Simulation summary

formula  symmetry  system  method  remark  result
sodium hydride (NaH)  Fm-3m, #225  (001)-oriented surface, t<sub>film</sub> = 12.0 Å  DFT (PBE)  -  surface formation energy 0.20 J/m2
epsilon-FeSi  P2<sub>1</sub>3, #198  (001)-oriented surface, t<sub>film</sub> = 6.6 Å  r2SCAN meta-GGA  doubtful  work function 4.49 eV